Relaxed structures from a DFT study of interstitial O near the interface of Al2O3 on Ge(001)

They can include metastable forms and reference structures, such as a clean host or a free molecule. Learned potentials proposed many of the starting structures, and made any amorphous part.

A periodic cell (Al52Ge96H4O91, charge -2), relaxed in r2SCAN:
243
Lattice="11.3521 0 0 0 11.3521 0 0.9681 0.4424 29.8057" pbc="T T T"
O 8.573 8.757 0.121
Ge 2.357 1.965 0.425
Ge 4.418 4.279 0.357
Ge 5.002 10.397 0.451
Ge 7.406 1.386 0.706
Ge 10.589 4.804 0.757
Ge 1.062 6.492 0.782
Ge 7.501 7.437 0.836
Ge 9.94 9.736 0.907
O 1.586 0.169 1.206
Ge 0.365 2.918 1.786
Ge 5.833 2.864 1.867
Ge 3.083 5.691 1.929
Ge 3.16 11.078 1.995
Ge 8.797 5.746 2.078
Ge 0.195 8.361 2.117
Ge 5.872 8.721 2.061
Ge 8.766 0.054 2.202
Ge 4.429 1.437 3.341
Ge 10.332 1.527 3.344
Ge 7.278 4.271 3.339
Ge 1.702 4.25 3.409
Ge 4.46 7.159 3.37
Ge 1.701 9.769 3.484
Ge 10.111 7.124 3.621
Ge 7.346 9.981 3.573
Ge 3.097 2.863 4.839
Ge 8.787 2.875 4.758
Ge 5.924 5.741 4.781
Ge 0.332 11.39 4.784
Ge 5.881 0.088 4.851
Ge 0.279 5.664 4.861
Ge 3.09 8.448 4.946
Ge 8.748 8.581 4.991
Ge 7.361 1.486 6.24
Ge 4.519 4.312 6.229
Ge 10.177 4.278 6.244
Ge 1.704 1.446 6.274
Ge 1.649 7.07 6.339
Ge 7.312 7.123 6.305
Ge 4.509 9.975 6.264
Ge 10.231 10.032 6.275
Ge 5.947 2.914 7.66
Ge 11.599 2.874 7.665
Ge 3.107 5.681 7.708
Ge 8.786 5.715 7.674
Ge 0.254 8.57 7.694
Ge 5.922 8.583 7.697
Ge 3.119 11.391 7.694
Ge 8.786 11.433 7.679
Ge 4.538 1.483 9.103
Ge 10.195 1.493 9.112
Ge 1.669 4.286 9.119
Ge 7.375 4.313 9.089
Ge 4.502 7.161 9.091
Ge 10.178 7.152 9.122
Ge 1.678 9.995 9.089
Ge 7.362 10.004 9.107
Ge 3.069 2.853 10.531
Ge 8.779 2.909 10.528
Ge 11.628 5.748 10.541
Ge 5.967 5.767 10.462
Ge 3.079 8.582 10.493
Ge 8.764 8.586 10.54
Ge 11.644 11.437 10.497
Ge 5.985 11.457 10.543
Ge 4.535 4.341 11.816
Ge 10.223 4.294 11.949
Ge 4.485 10.027 11.87
Ge 10.206 10.062 11.888
Ge 1.658 1.46 12.017
Ge 7.412 1.518 12.014
Ge 1.675 7.221 11.968
Ge 7.322 7.163 11.957
Ge 3.16 5.739 13.249
Ge 5.915 3.007 13.309
Ge 8.808 5.74 13.321
Ge 5.85 8.631 13.302
Ge 11.611 8.727 13.353
Ge 3.123 11.385 13.399
Ge 8.933 11.476 13.414
Ge 11.534 2.827 13.459
Ge 1.782 4.287 14.637
Ge 7.328 10.067 14.602
Ge 4.631 1.462 14.729
Ge 10.173 7.272 14.681
Ge 7.427 4.303 14.776
Ge 4.452 7.179 14.751
Ge 1.619 10.131 14.925
Ge 10.105 1.599 15.148
Ge 11.749 5.858 15.836
Ge 6.439 0.48 15.985
Ge 6.249 6.053 15.987
Ge 8.549 8.565 16.017
Ge 3.099 2.782 16.101
Ge 2.766 8.348 16.15
Ge 7.928 2.464 16.368
Ge 0.558 0.441 16.567
O 7.457 7.233 16.671
O 1.47 7.056 16.821
H 11.033 5.164 17.007
O 1.761 1.913 17.097
O 6.376 3.159 17.369
O 9.099 9.503 17.359
H 5.926 11.502 17.373
O 3.583 9.117 17.458
O 3.577 3.558 17.637
O 5.758 5.867 17.718
O 8.708 2.344 18.053
O 11.699 11.015 18.091
O 6.47 9.166 18.179
Al 5.242 4.239 18.392
Al 6.589 7.364 18.545
Al 1.843 3.172 18.573
Al 0.99 6.777 18.588
Al 4.778 9.194 18.685
O 1.693 5.114 18.804
Al 7.054 2.444 18.975
O 11.411 3.085 18.98
Al 8.35 9.389 18.971
O 5.78 1.308 19.203
O 1.27 8.349 19.181
O 10.748 6.227 19.322
O 8.139 7.594 19.372
Al 11.702 9.804 19.394
Al 9.867 2.241 19.542
O 5.059 7.707 19.585
O 6.604 3.985 19.717
O 4.367 4.809 19.816
O 10.061 9.186 19.818
O 4.455 10.428 19.909
Al 11.201 4.603 20.038
O 7.711 10.685 20.017
O 2.496 3.043 20.221
Al 6.027 11.322 20.199
O 8.11 1.923 20.344
Al 2.716 4.961 20.334
Al 9.788 7.461 20.317
O 10.265 0.723 20.556
O 9.77 3.765 20.683
O 1.363 10.732 20.691
Al 5.63 4.468 21.132
O 2.965 6.615 21.078
Al 3.104 10.524 21.09
O 1.065 5.007 21.274
Al 4.534 7.55 21.293
Al 8.523 0.34 21.354
Al 8.412 3.146 21.619
Al 11.626 0.481 21.662
O 5.663 6.167 21.688
O 11.175 7.423 21.702
O 8.782 7.014 21.796
Al 2.731 2.437 21.878
Al 1.404 6.656 21.92
O 3.476 0.705 21.995
O 3.516 9.046 22.007
O 6.301 11.585 21.958
O 4.556 3.359 22.053
O 6.267 8.559 22.078
O 0.982 1.937 22.314
O 7.262 4.253 22.322
Al 7.082 7.02 22.273
O 8.813 1.693 22.572
O 8.514 10.365 22.667
Al 4.943 0.659 23.039
Al 10.038 7.16 23.043
Al 6.779 9.889 23.121
O 11.299 10.939 23.166
O 2.577 3.306 23.494
O 1.739 6.74 23.576
Al 4.299 3.515 23.816
Al 3.85 9.148 23.779
O 5.138 10.432 23.827
O 7.417 6.488 23.937
Al 9.79 10.295 23.965
Al 0.907 2.731 24.068
Al 7.126 4.629 24.094
O 10.379 5.834 24.185
O 10.008 8.509 24.164
O 4.877 1.893 24.275
Al 8.881 1.869 24.288
O 4.485 7.653 24.289
O 10.302 2.929 24.386
O 5.316 4.834 24.499
O 7.404 2.816 24.551
Al 1.064 10.996 24.609
Al 12.118 5.99 24.707
O 2.602 10.096 24.653
O 7.149 9.149 24.83
O 9.054 11.599 24.979
O 1.312 1.31 25.09
O 12.161 4.302 25.159
Al 9.973 4.435 25.361
Al 4.904 6.42 25.39
Al 7.669 7.501 25.375
O 8.189 4.766 25.647
O 11.235 10.119 25.598
Al 10.724 8.352 25.946
Al 5.227 1.518 26.025
O 6.621 0.413 26.139
O 11.989 7.07 26.091
Al 7.359 3.287 26.319
Al 6.437 10.018 26.27
O 3.767 0.652 26.387
O 6.352 6.906 26.445
O 9.063 7.711 26.417
Al 3.231 10.253 26.429
O 2.729 3.217 26.573
O 3.696 6.006 26.595
Al 8.444 11.699 26.719
O 5.724 3.015 26.781
Al 2.21 1.524 26.901
O 8.557 2.164 26.869
Al 0.887 3.882 26.943
O 2.74 8.576 26.928
O 4.889 9.629 26.916
O 10.427 4.076 27.032
Al 2.084 6.938 27.23
O 7.939 10.012 27.317
O 1.744 11.066 27.285
Al 3.38 4.514 27.512
Al 11.361 10.632 27.518
O 10.023 0.414 27.59
O 11.949 2.241 27.56
O 10.745 8.969 27.677
Al 10.152 2.298 27.792
O 1.696 5.208 27.775
Al 9.017 8.742 27.969
Al 6.443 6.845 28.263
Al 3.856 8.628 28.396
O 2.81 1.537 28.734
O 7.997 7.572 28.894
H 5.73 10.25 28.896
O 6.538 5.256 28.965
O 2.462 7.407 28.953
O 5.178 7.702 28.993
O 4.01 4.157 29.119
H 10.968 5.044 29.178
Al 2.25 11.268 29.288
O 9.517 2.569 29.433
O 3.374 9.986 29.354
O 11.837 10.85 29.358
O 7.23 0.679 29.741

A periodic cell (Al52Ge96H4O91, charge -1, net moment 1 μB), relaxed in r2SCAN:
243
Lattice="11.3521 0 0 0 11.3521 0 0.9681 0.4424 29.8057" pbc="T T T"
O 8.571 8.755 0.117
Ge 2.069 2.038 0.4
Ge 4.408 4.256 0.374
Ge 5.01 10.409 0.426
Ge 7.418 1.391 0.691
Ge 10.581 4.849 0.713
Ge 1.07 6.51 0.779
Ge 7.5 7.437 0.827
Ge 9.936 9.735 0.896
O 1.634 0.264 1.175
Ge 5.846 2.856 1.869
Ge 0.283 3.023 1.907
Ge 3.089 5.705 1.919
Ge 5.867 8.726 2.041
Ge 3.182 11.084 1.99
Ge 8.799 5.754 2.078
Ge 0.192 8.369 2.111
Ge 8.756 0.046 2.188
Ge 4.431 1.445 3.347
Ge 7.279 4.281 3.335
Ge 10.305 1.496 3.368
Ge 1.739 4.293 3.444
Ge 4.469 7.167 3.364
Ge 1.708 9.776 3.466
Ge 10.114 7.131 3.621
Ge 7.337 9.98 3.565
Ge 5.88 0.088 4.848
Ge 8.781 2.887 4.765
Ge 5.928 5.748 4.781
Ge 0.345 11.388 4.791
Ge 3.107 2.864 4.855
Ge 0.274 5.682 4.878
Ge 3.096 8.457 4.934
Ge 8.742 8.585 4.986
Ge 7.359 1.486 6.239
Ge 4.528 4.321 6.234
Ge 1.705 1.451 6.282
Ge 10.178 4.283 6.25
Ge 1.658 7.085 6.34
Ge 7.314 7.128 6.306
Ge 4.508 9.981 6.263
Ge 10.23 10.029 6.271
Ge 5.953 2.919 7.663
Ge 11.6 2.879 7.67
Ge 3.112 5.69 7.709
Ge 8.786 5.721 7.677
Ge 0.256 8.576 7.697
Ge 5.923 8.588 7.696
Ge 3.121 11.394 7.697
Ge 8.79 11.436 7.677
Ge 4.543 1.485 9.104
Ge 10.195 1.496 9.114
Ge 1.673 4.292 9.117
Ge 7.378 4.317 9.093
Ge 4.505 7.169 9.093
Ge 10.181 7.155 9.122
Ge 1.68 10.001 9.092
Ge 7.365 10.007 9.104
Ge 3.073 2.858 10.529
Ge 8.781 2.912 10.53
Ge 5.968 5.772 10.463
Ge 11.632 5.751 10.542
Ge 3.08 8.586 10.495
Ge 8.767 8.589 10.54
Ge 11.645 11.44 10.498
Ge 5.989 11.459 10.543
Ge 4.538 4.344 11.816
Ge 10.228 4.296 11.949
Ge 4.489 10.029 11.87
Ge 10.207 10.064 11.889
Ge 1.662 1.463 12.015
Ge 7.415 1.519 12.015
Ge 1.678 7.224 11.969
Ge 7.326 7.165 11.957
Ge 3.162 5.741 13.25
Ge 5.918 3.008 13.307
Ge 8.813 5.742 13.321
Ge 5.854 8.633 13.302
Ge 11.612 8.728 13.353
Ge 3.126 11.387 13.398
Ge 8.935 11.478 13.415
Ge 11.539 2.828 13.459
Ge 1.785 4.288 14.637
Ge 7.332 10.068 14.602
Ge 4.633 1.464 14.727
Ge 4.454 7.18 14.75
Ge 10.176 7.273 14.681
Ge 7.429 4.305 14.772
Ge 1.62 10.132 14.922
Ge 10.107 1.603 15.147
Ge 11.752 5.858 15.835
Ge 6.439 0.479 15.984
Ge 6.25 6.052 15.986
Ge 8.551 8.564 16.018
Ge 3.1 2.781 16.101
Ge 2.766 8.348 16.148
Ge 7.92 2.468 16.37
Ge 0.558 0.443 16.566
O 7.459 7.231 16.668
O 1.474 7.055 16.819
H 11.035 5.165 17.006
O 1.761 1.912 17.092
O 6.373 3.155 17.367
O 9.101 9.501 17.358
H 5.93 11.512 17.377
O 3.585 9.118 17.452
O 3.577 3.556 17.636
O 5.76 5.863 17.715
O 8.704 2.341 18.049
O 11.7 11.014 18.087
O 6.472 9.164 18.177
Al 5.24 4.237 18.391
Al 6.591 7.361 18.544
Al 1.84 3.17 18.571
Al 0.99 6.776 18.587
Al 4.779 9.191 18.68
O 1.691 5.11 18.803
Al 7.05 2.438 18.975
O 11.409 3.083 18.976
Al 8.348 9.386 18.97
O 5.778 1.302 19.203
O 1.272 8.348 19.179
O 10.749 6.227 19.323
O 8.139 7.591 19.374
Al 11.7 9.801 19.389
Al 9.867 2.24 19.537
O 5.059 7.702 19.579
O 6.602 3.98 19.718
O 4.364 4.805 19.816
O 10.06 9.185 19.818
O 4.454 10.421 19.907
Al 11.199 4.601 20.035
O 7.709 10.681 20.018
O 2.492 3.039 20.22
Al 6.024 11.315 20.199
O 8.108 1.918 20.341
Al 2.713 4.956 20.332
Al 9.786 7.46 20.317
O 10.264 0.72 20.553
O 9.768 3.762 20.68
O 1.361 10.727 20.691
Al 5.626 4.464 21.13
O 2.963 6.611 21.076
Al 3.102 10.516 21.086
Al 8.528 0.338 21.345
O 1.062 5.004 21.276
Al 4.532 7.542 21.283
Al 8.409 3.144 21.612
Al 11.624 0.475 21.656
O 5.661 6.162 21.69
O 11.174 7.423 21.703
O 8.781 7.017 21.804
Al 2.73 2.43 21.874
Al 1.403 6.655 21.918
O 3.469 0.697 21.998
O 3.516 9.039 22.006
O 6.291 11.57 21.962
O 4.555 3.353 22.052
O 6.259 8.553 22.085
O 0.977 1.929 22.318
O 7.262 4.247 22.326
Al 7.079 7.016 22.276
O 8.813 1.691 22.568
O 8.509 10.363 22.663
Al 4.934 0.651 23.041
Al 10.041 7.162 23.044
Al 6.772 9.891 23.113
O 11.291 10.933 23.165
O 2.575 3.297 23.494
O 1.734 6.747 23.576
Al 4.297 3.51 23.812
Al 3.851 9.136 23.773
O 5.133 10.427 23.839
O 7.41 6.484 23.943
Al 9.776 10.292 23.955
Al 0.905 2.727 24.061
Al 7.125 4.623 24.094
O 10.378 5.838 24.196
O 10.019 8.512 24.17
O 4.874 1.887 24.277
Al 8.881 1.865 24.282
O 4.476 7.651 24.318
O 10.302 2.926 24.398
O 5.316 4.825 24.505
O 7.403 2.806 24.561
Al 1.063 10.982 24.592
Al 12.12 5.988 24.706
O 2.603 10.086 24.652
O 7.153 9.151 24.83
O 9.059 11.597 24.984
O 1.315 1.297 25.087
O 0.816 4.3 25.157
Al 9.969 4.437 25.365
Al 4.916 6.409 25.398
Al 7.673 7.502 25.373
O 11.259 10.114 25.614
O 8.185 4.76 25.654
Al 10.739 8.345 25.949
Al 5.225 1.516 26.022
O 6.62 0.414 26.148
O 12.007 7.056 26.105
Al 7.352 3.282 26.323
Al 6.439 10.017 26.267
O 3.765 0.644 26.388
O 9.072 7.705 26.413
Al 3.239 10.241 26.414
O 6.359 6.913 26.453
O 2.74 3.205 26.554
O 3.735 5.985 26.633
Al 8.444 11.699 26.723
Al 2.196 1.516 26.849
O 5.709 3.018 26.788
O 8.547 2.165 26.893
Al 0.898 3.886 26.934
O 2.757 8.568 26.936
O 4.896 9.638 26.942
O 10.436 4.084 27.038
Al 2.114 6.92 27.233
O 7.94 10.008 27.321
O 1.758 11.056 27.306
O 11.953 2.24 27.542
Al 3.416 4.471 27.513
Al 11.361 10.626 27.506
O 10.028 0.414 27.591
O 10.748 8.963 27.684
Al 10.155 2.3 27.785
O 1.732 5.182 27.795
Al 9.017 8.73 27.957
Al 6.433 6.847 28.265
Al 3.871 8.641 28.404
O 2.786 1.554 28.715
O 6.473 5.242 28.942
O 8.004 7.55 28.891
H 5.711 10.294 28.862
O 2.481 7.405 28.954
O 5.194 7.725 29.02
O 3.991 4.044 29.164
H 10.964 4.994 29.152
Al 2.252 11.256 29.244
O 9.546 2.577 29.44
O 3.375 9.984 29.395
O 11.841 10.86 29.363
O 7.239 0.69 29.724

A periodic cell (Al52Ge96H4O91), relaxed in r2SCAN:
243
Lattice="11.3521 0 0 0 11.3521 0 0.9681 0.4424 29.8057" pbc="T T T"
O 8.521 8.748 0.078
Ge 1.739 2.244 0.281
Ge 5.023 10.549 0.393
Ge 4.37 4.193 0.457
Ge 7.467 1.411 0.681
Ge 10.489 4.968 0.709
Ge 1.055 6.538 0.788
Ge 7.432 7.471 0.832
Ge 9.882 9.705 0.875
O 2.78 1.719 1.588
Ge 5.949 2.888 1.919
Ge 0.125 3.136 1.918
Ge 3.059 5.71 1.932
Ge 5.811 8.801 1.998
Ge 3.485 0.133 2.071
Ge 8.787 5.884 2.121
Ge 0.233 8.451 2.077
Ge 8.75 0.04 2.186
Ge 4.461 7.213 3.333
Ge 1.768 10.037 3.27
Ge 10.263 1.522 3.38
Ge 1.758 4.256 3.427
Ge 7.321 4.367 3.361
Ge 4.761 1.501 3.598
Ge 10.197 7.2 3.634
Ge 7.352 9.964 3.566
Ge 0.376 0.115 4.771
Ge 8.803 2.954 4.789
Ge 5.932 5.815 4.782
Ge 3.094 8.619 4.801
Ge 3.176 2.878 4.866
Ge 0.337 5.708 4.865
Ge 6.081 0.079 5.015
Ge 8.789 8.614 4.99
Ge 4.549 4.381 6.241
Ge 1.745 1.495 6.285
Ge 7.477 1.548 6.338
Ge 10.227 4.337 6.255
Ge 1.708 7.195 6.264
Ge 7.346 7.167 6.307
Ge 4.536 10.011 6.265
Ge 10.267 10.088 6.258
Ge 8.886 0.13 7.733
Ge 0.291 2.926 7.673
Ge 5.98 2.969 7.674
Ge 3.142 5.787 7.676
Ge 8.812 5.755 7.678
Ge 0.286 8.621 7.673
Ge 5.947 8.616 7.699
Ge 3.15 11.426 7.696
Ge 4.569 1.522 9.101
Ge 1.711 4.364 9.094
Ge 7.414 4.352 9.103
Ge 4.543 7.203 9.105
Ge 10.212 7.197 9.108
Ge 1.712 10.026 9.087
Ge 7.398 10.046 9.097
Ge 10.272 1.541 9.152
Ge 3.099 2.906 10.512
Ge 8.814 2.94 10.538
Ge 5.999 5.797 10.471
Ge 11.655 5.789 10.534
Ge 3.108 8.613 10.496
Ge 8.792 8.62 10.532
Ge 0.347 11.463 10.515
Ge 6.017 11.49 10.539
Ge 4.566 4.367 11.818
Ge 10.256 4.328 11.948
Ge 4.516 10.057 11.867
Ge 10.235 10.09 11.883
Ge 1.702 1.497 12.014
Ge 7.442 1.54 12.014
Ge 1.701 7.248 11.967
Ge 7.355 7.192 11.957
Ge 3.179 5.757 13.246
Ge 5.936 3.019 13.306
Ge 8.833 5.761 13.322
Ge 5.874 8.652 13.299
Ge 11.627 8.744 13.348
Ge 3.153 11.409 13.396
Ge 8.957 11.494 13.412
Ge 11.559 2.845 13.453
Ge 1.806 4.297 14.631
Ge 7.358 10.076 14.598
Ge 4.656 1.473 14.73
Ge 4.47 7.194 14.745
Ge 10.195 7.288 14.682
Ge 7.448 4.313 14.768
Ge 1.639 10.141 14.912
Ge 10.123 1.615 15.142
Ge 11.767 5.862 15.825
Ge 6.46 0.48 15.98
Ge 6.257 6.049 15.978
Ge 8.56 8.562 16.021
Ge 3.108 2.778 16.095
Ge 2.771 8.348 16.143
Ge 7.928 2.47 16.363
Ge 0.563 0.431 16.557
O 7.464 7.227 16.666
O 1.489 7.049 16.819
H 11.043 5.168 16.992
O 1.765 1.901 17.08
O 6.367 3.138 17.364
O 9.099 9.492 17.371
H 5.961 11.509 17.376
O 3.575 9.119 17.455
O 3.573 3.545 17.636
O 5.764 5.846 17.707
O 8.697 2.325 18.046
O 11.7 10.995 18.076
O 6.468 9.147 18.179
Al 5.236 4.222 18.383
Al 6.59 7.342 18.533
Al 1.831 3.142 18.559
Al 0.982 6.755 18.58
Al 4.776 9.173 18.675
O 1.674 5.083 18.801
Al 7.037 2.413 18.965
O 11.401 3.053 18.968
Al 8.337 9.366 18.975
O 5.76 1.284 19.209
O 1.26 8.323 19.184
O 10.74 6.205 19.321
O 8.128 7.571 19.379
Al 11.685 9.776 19.374
Al 9.856 2.216 19.523
O 5.05 7.676 19.566
O 6.599 3.955 19.721
O 4.354 4.774 19.815
O 10.049 9.161 19.827
O 4.444 10.395 19.908
Al 11.189 4.575 20.021
O 7.691 10.653 20.03
O 2.48 3.005 20.212
Al 6.008 11.295 20.203
O 8.094 1.885 20.332
Al 2.697 4.921 20.324
Al 9.772 7.432 20.316
O 10.246 0.691 20.541
O 9.755 3.736 20.669
O 1.343 10.697 20.684
Al 5.61 4.426 21.124
O 2.944 6.573 21.072
Al 3.083 10.48 21.069
O 1.047 4.963 21.275
Al 4.513 7.497 21.256
Al 8.525 11.663 21.335
Al 11.601 0.438 21.64
Al 8.39 3.12 21.591
O 5.639 6.124 21.69
O 11.154 7.381 21.712
O 8.759 6.974 21.806
Al 2.709 2.388 21.86
Al 1.384 6.613 21.915
O 3.437 0.655 22.001
O 4.551 3.3 22.049
O 3.497 8.996 21.985
O 6.255 11.529 21.975
O 6.232 8.516 22.097
O 0.95 1.892 22.311
O 7.248 4.208 22.333
Al 7.057 6.98 22.273
O 8.795 1.669 22.56
O 8.483 10.339 22.667
Al 4.899 0.61 23.045
Al 10.019 7.109 23.044
Al 6.746 9.868 23.103
O 11.25 10.89 23.147
O 2.558 3.249 23.485
O 1.712 6.702 23.577
Al 3.836 9.082 23.739
Al 4.28 3.465 23.797
O 7.376 6.442 23.946
O 5.098 10.387 23.852
Al 0.877 2.692 24.032
Al 9.737 10.253 23.964
Al 7.099 4.582 24.093
O 10.362 5.787 24.213
O 9.978 8.459 24.172
O 4.821 1.836 24.298
Al 8.846 1.83 24.27
O 4.438 7.615 24.348
O 10.274 2.888 24.413
O 5.29 4.778 24.507
Al 1.027 10.916 24.55
O 7.363 2.758 24.578
O 2.571 10.027 24.624
Al 12.109 5.929 24.706
O 7.125 9.12 24.833
O 9.008 11.57 24.994
O 1.287 1.238 25.054
O 0.84 4.241 25.159
Al 9.922 4.397 25.373
Al 4.899 6.359 25.399
Al 7.634 7.467 25.369
O 11.205 10.068 25.581
O 8.146 4.715 25.665
Al 10.699 8.267 25.933
Al 5.165 1.478 26.041
O 11.992 6.993 26.116
O 6.565 11.735 26.18
Al 7.294 3.245 26.334
Al 6.412 9.977 26.27
O 3.712 0.582 26.433
O 9.032 7.642 26.413
Al 3.234 10.152 26.35
O 6.329 6.875 26.462
O 2.742 3.103 26.615
Al 2.117 1.441 26.747
O 3.736 5.917 26.653
Al 8.383 11.683 26.739
O 5.635 2.997 26.801
O 8.485 2.148 26.95
Al 0.889 3.838 26.932
O 2.734 8.522 26.948
O 4.866 9.598 26.949
O 10.431 4.036 27.032
Al 2.112 6.854 27.239
O 1.687 10.979 27.226
O 7.907 9.966 27.326
Al 11.263 10.572 27.436
O 11.949 2.18 27.529
Al 3.444 4.391 27.518
O 9.987 11.75 27.565
O 10.703 8.91 27.656
Al 10.132 2.273 27.775
O 1.746 5.105 27.808
Al 8.972 8.668 27.951
Al 6.385 6.805 28.275
Al 3.862 8.607 28.418
H 5.558 10.486 28.85
O 6.272 5.172 28.894
O 2.515 7.327 28.95
O 7.98 7.47 28.905
O 2.686 1.351 28.972
O 5.216 7.758 29.049
Al 2.141 11.05 28.996
H 10.923 5.083 29.133
O 3.879 3.888 29.247
O 11.774 10.806 29.312
O 3.292 9.913 29.446
O 9.625 2.578 29.452
O 7.318 0.729 29.645
